formula; case; theory; smallest Wiberg bond index for carboxy O atoms bound to Co; WBI_max for Co–O(carboxyl); smallest Wiberg bond order among the Co–OH2 bonds; maximum Co–OH₂ Wiberg bond index
[Co(C2H3O2)2(H2O)4]⁰(aq); "octahedral, quartet, ligand bound by 2 carboxyl O; ligand, in any protonation state: acetate"; ωB97M-V/SMD//B3LYP-D4 with no outer waters; 0.19; 0.20; 0.14; 0.16
Co(C2O4)2(H2O)2²⁻ (aq); "octahedral, quartet, ligand bound by 4 carboxyl O; ligand, in any protonation state: oxalate"; ωB97M-V/SMD//B3LYP-D4 with no outer waters; 0.17; 0.18; 0.13; 0.14